DFT results

BaSrS2 [R-3m] by DD-r2SCANH with spin-orbit coupling → difference between the lowest direct and fundamental band gaps (E_dir − Eg) in DD-r2SCANH 0.32 eV
HfZr2N3 [P-3m1] by r²SCAN → net spin moment 0.00 μB/atom